DFT results

When the asymmetric 43.2° grain boundary (5 -8 4)/(-10 -2 1) (Σ35) in bcc Mo is calculated with DFT (PBEsol) (remark: not checked against measurements), the grain boundary energy is 1.98 J/m².

We ran RPBE on the boundary of a (30-34) twin in WC (structure type WC) (remark: not checked against measurements; a lower structure may exist) and found that its grain boundary energy is 3.172 J/m².

When the asymmetric 35.4° grain boundary (1 -4 1)/(-11 -4 5) (Σ27) in CsCl-type ScAl is calculated with DFT (PBEsol) (remark: not checked against measurements; a lower structure may exist; may depend on the cell's size), the grain boundary energy is 0.75 J/m².

We ran r2SCAN meta-GGA on the Σ3 (111)[1-10] symmetric tilt grain boundary (coherent twin) in fcc Cu (remark: this method missed its lab check) and found that its grain boundary energy is 0.024 J/m² and its excess volume per area is 0.00 Å.